Computed values

At the SevenNet-0 (machine-learned potential) level, coesite (silica) shows a formation energy of -2.8 eV per atom. In the lab, it shows a formation enthalpy of -906 kJ/mol (coesite).

According to r²SCAN, a neutral vacancy on the Al sublattice (site 2 of 3) in ZnAl$_6$ (R$\bar{3}$m) (calculated in a cell of 28 atoms) has a density of states within about 0.4 eV of the Fermi level of 0.376 states/eV per atom.